Calculated properties

Task: estimate the DLPNO-CCSD(T)/CBS//B3LYP-D4 plus ωB97M-V/SMD solvation result for the aqueous-phase reaction of Si(OH)F2-OH with water that breaks the Si–O bond (3 further explicit waters, in pure water, associative path) (remark: this method missed its lab check).
Answer: Gibbs energy barrier at 25 °C (largest rise from the reactants or any minimum reached first) 38.0 kJ/mol and log10 of the Eyring rate per bond in s⁻¹ (25 °C, in pure water) 6.1

Task: estimate the ωB97M-V/SMD//B3LYP-D4 result for Si–O bond cleavage in SiF3-OTi(OH)3 (titanium silicate cluster model) by HF2⁻ in aqueous solution (3 further explicit waters, etchant at 1 mol/L, associative path) (remark: this method missed its lab check; the metal has fewer neighbors than in many solids, so may react far more easily than its film; the metal may hold too few waters; forms with a further bridge, which can be much lower, were left out).
Answer: Gibbs energy barrier at 25 °C (largest rise from the reactants or any minimum reached first) 61.7 kJ/mol and log10 of the Eyring rate per bond in s⁻¹ (25 °C, 1 mol/L of etchant) 2.0

Q: What does ωB97M-V/C-PCM//B3LYP-D4 give for the Si(NH2)3-NH2 + H3PO4 reaction in water (Si–N bond breaking, silicon nitride cluster model) (2 further explicit waters, etchant at 1 mol/L, an alternative to the lowest path found, associative path) (remark: this method missed its lab check; ωB97M-V's Si-N barriers are far below those from measured etch rates)?
A: The Gibbs energy barrier at 25 °C (largest rise from the reactants or any minimum reached first) is 64.8 kJ/mol.

Q: What does ωB97M-V/SMD//B3LYP-D4 give for the aqueous cleavage of the Zr-O bond of Zr(OH)2F-OZr(OH)3 (a cluster model of ZrO2) by H2O2 (keeping its O-O bond) (3 further explicit waters, etchant at 1 mol/L, a path on which the metal first binds the new group) (remark: this method missed its lab check; the metal has fewer neighbors than in many solids, so may react far more easily than its film; the metal may hold too few waters; ωB97M-V's barriers on metals are below measured ones; forms with a further bridge, which can be much lower, were left out)?
A: The Gibbs energy barrier at 25 °C (largest rise from the reactants or any minimum reached first) is 57.2 kJ/mol and the log10 of the Eyring rate per bond in s⁻¹ (25 °C, 1 mol/L of etchant) is 2.8.

Q: What does ωB97M-V/C-PCM//B3LYP-D4 give for the oxidative attack of H2SO5 on the Ge–Si bond of the Ge(SiH3)2(OH)–SiH3 cluster model of SiGe in water (3 further explicit waters, etchant at 1 mol/L, its parts already together, one-step oxidation) (remark: this method missed its lab check; ωB97M-V's barriers for Ge and SiGe are far above those from measured etch rates)?
A: The Gibbs energy barrier at 25 °C (largest rise from the reactants or any minimum reached first) is 83.3 kJ/mol and the log10 of the Eyring rate per bond in s⁻¹ (25 °C, 1 mol/L of preassociated etchant) is -1.8.

Q: What does ωB97M-V/SMD//B3LYP-D4 give for the aqueous cleavage of the Si-H bond of SiH(SiH3)(OH)-H (a cluster model of silicon) by water (3 further explicit waters, in pure water, associative path) (remark: this method missed its lab check)?
A: The Gibbs energy barrier at 25 °C (largest rise from the reactants or any minimum reached first) is 105.5 kJ/mol and the log10 of the Eyring rate per bond in s⁻¹ (25 °C, in pure water) is -5.7.

Q: What does ωB97M-V/SMD//B3LYP-D4 give for Si–O bond cleavage in Si(OSiH3)(OH)F-OSiH3 (SiO2 cluster model) by two HF molecules in aqueous solution (3 further explicit waters, etchant at 1 mol/L, its parts already together, an alternative to the lowest path found, associative path) (remark: this method missed its lab check)?
A: The Gibbs energy barrier at 25 °C (largest rise from the reactants or any minimum reached first) is 48.1 kJ/mol.

Q: What does ωB97M-V/C-PCM//B3LYP-D4 give for the aqueous oxidation of the Si-Si bond of Si(OH)3-SiH2PH2 (a cluster model of phosphorus-doped silicon) by peracetic acid (3 further explicit waters, etchant at 1 mol/L, multistep oxidation) (remark: this method missed its lab check)?
A: The Gibbs energy barrier at 25 °C (largest rise from the reactants or any minimum reached first) is 83.2 kJ/mol and the log10 of the Eyring rate per bond in s⁻¹ (25 °C, 1 mol/L of etchant) is -1.8.

Q: What does r2SCAN-D4/SMD//B3LYP-D4 give for the aqueous cleavage of the Si-O bond of SiF3-OAl(OH)3⁻ (a cluster model of a silicate of Al) by acid hydrolysis with H3O⁺ (3 further explicit waters, etchant at 1 mol/L, associative path) (remark: this method missed its lab check; the metal has fewer neighbors than in many solids, so may react far more easily than its film; the metal may hold too few waters; forms with a further bridge, which can be much lower, were left out)?
A: The Gibbs energy barrier at 25 °C (largest rise from the reactants or any minimum reached first) is 42.6 kJ/mol and the log10 of the Eyring rate per bond in s⁻¹ (25 °C, 1 mol/L of etchant) is 5.3.

Q: What does ωB97M-V/SMD//B3LYP-D4 give for the aqueous cleavage of the Si-Si bond of SiH3-SiH3 (a cluster model of silicon) by NH2O⁻ (3 further explicit waters, etchant at 1 mol/L, associative path) (remark: this method missed its lab check)?
A: The Gibbs energy barrier at 25 °C (largest rise from the reactants or any minimum reached first) is 38.7 kJ/mol, the log10 of the Eyring rate per bond in s⁻¹ (25 °C, 1 mol/L of etchant) is 6.0 and the log10 of the second-order Eyring rate constant per bond in L mol⁻¹ s⁻¹ (25 °C, dilute limit) is 6.0.

Q: What does PBE0-D3(BJ)/SMD//B3LYP-D4 give for the wet-etch step cleaving the Si-H bond of SiH2(GeH3)-H (SiGe cluster model) with F⁻ and NH4⁺ in water (3 further explicit waters, etchant at 1 mol/L, its parts already together, associative path) (remark: this method missed its lab check)?
A: The Gibbs energy barrier at 25 °C (largest rise from the reactants or any minimum reached first) is 89.6 kJ/mol and the log10 of the Eyring rate per bond in s⁻¹ (25 °C, 1 mol/L of preassociated etchant) is -2.9.

Task: estimate the r2SCAN-D4/SMD//B3LYP-D4 result for the wet-etch step in which HF, together with HCl, breaks the Si-O bond of Si(OH)F2-OH in water (3 further explicit waters, etchant at 1 mol/L, its parts already together, associative path) (remark: this method missed its lab check).
Answer: Gibbs energy barrier at 25 °C (largest rise from the reactants or any minimum reached first) 37.4 kJ/mol and log10 of the Eyring rate per bond in s⁻¹ (25 °C, 1 mol/L of preassociated etchant) 6.2